Q: What does r2SCAN give for orthorhombic FeSi2Y in Cmcm?
A: The atomic volume is 17 A^3/atom.

Task: estimate the r²SCAN+rVV10 result for monoclinic B2F7Rb in C2.
Answer: atomic volume 14 A^3/atom